Computed values

According to BEEF-vdW on rescaled rev-vdW-DF2 geometries, Sn in place of one Ir atom 4.4 Å below the Ir(111) surface (remark: the same calculation in rev-vdW-DF2 missed its lab check on pure metals) has a substitutional defect formation energy with chemical potentials from solid α-Sn and solid Ir of 0.70 eV.